Computed values

At the SevenNet-0 (machine-learned potential) level, monoclinic MoWO$_{6}$ (P2$_{1}$) shows a lowest Γ-point phonon frequency excluding acoustic modes (imaginary reported as negative) of 40.91 cm^-1.

According to MACE-MPA-0 (machine-learned potential), Cu2GaAlO4 (C2/m) has a lowest Γ-point phonon frequency excluding acoustic modes (imaginary reported as negative) of 103.4 cm^-1.

According to CHGNet 0.3.0 (machine-learned potential), MgGeO2 (P3m1) has a lowest Γ-point phonon frequency excluding acoustic modes (imaginary reported as negative) of -166.2 cm^-1.

At the r²SCAN level, trigonal Al$_{3}$NPAs (P3m1) shows a lowest Γ-point phonon frequency excluding acoustic modes (imaginary reported as negative) of 86.40 cm^-1.

According to PBEsol, cubic Zn$_{2}$AgMg (Fm$\bar{3}$m) (under 4 GPa) has a lowest Γ-point phonon frequency excluding acoustic modes (imaginary reported as negative) of 132.9 cm^-1.

According to MACE-MPA-0 (machine-learned potential), monoclinic Ti$_{2}$ZrHfS$_{8}$ (Pm) has a lowest Γ-point phonon frequency excluding acoustic modes (imaginary reported as negative) of 70.90 cm^-1.

According to PW91, tetragonal CuTa$_{2}$ (P4/mmm) has a lowest Γ-point phonon frequency excluding acoustic modes (imaginary reported as negative) of 52.77 cm^-1.

According to WC, tetragonal TiPbO$_{3}$ (P4mm) ((100)-plane biaxial strain: -1.5%) has a lowest Γ-point phonon frequency excluding acoustic modes (imaginary reported as negative) of -76.25 cm^-1.